DFT results

We ran r2SCAN on a Ga atom (bonded to 4 O; 3.27 Å from the defect) at an O vacancy holding two H (charge 0; as two H on metals; the missing O was bonded to 1 Ga and 3 Zn; nearest metals Ga at 1.8 Å, Zn at 2.0 Å, Zn at 2.7 Å, Zn at 2.8 Å and Zn at 3.1 Å) in amorphous Ga-Zn oxide (Ga:Zn = 1:5) (remark: not checked against measurements; a learned potential made the glass; with the core hole its sign may differ) and found that its initial-state contribution to the Ga 1s binding energy shift from the average over Ga atoms in the defect-free film is 0.05 eV and its initial-state chemical shift of the Ga 1s XPS binding energy from the same atom's defect-free value is 0.20 eV.

When Si–Si bond cleavage in the silicon cluster model SiH(SiH3)2-SiH3 by HF and acetic acid in aqueous solution (with 3 extra water molecules treated explicitly, 1 mol L⁻¹ preassembled etchant, via an associative pathway) is calculated with PBE0-D3(BJ)/SMD//B3LYP-D4 (remark: this method missed its lab check), the Gibbs free energy of the reactant complex relative to the separated reactants at 25 °C is 22.7 kJ mol⁻¹.

When a free-standing 1.05 nm diameter [10-10] nanowire of Re (P63/mmc) (28 atoms per repeat) is calculated with RPBE on rescaled r²SCAN geometries (remark: functionals differ widely on its moments), the electronic density of states at the Fermi energy, N(E_F) is 1.22 states/(eV atom).

We ran RPBE on F diffusion along the Σ9 (114)[1-10] symmetric tilt grain boundary in fcc Rh (remark: the same calculation in r2SCAN missed its lab check) and found that its E_m of the substitutional F–Rh vacancy pair along [1-10] is 1.54 eV, its E_m of the substitutional F–Rh vacancy pair along [22-1] is 1.81 eV, its barrier to interstitial diffusion of F along [1-10] is 0.56 eV and its barrier to interstitial diffusion of F along [22-1] is 1.81 eV.